Simulation summary

Formula & System & Theory & Remark & Work function shift ΔΦ on coating [eV] \\
\hline
pristine Ru(0001) & ordered monolayer of the carboxylic acid C12H24O2 (R-COOH → RCOO* + ½ H2, R = undecyl), 4.54 molecules per nm², 2 per cell & rev-vdW-DF2 & this kind of calculation missed its lab check; such changes were mostly too negative & -1.56 \\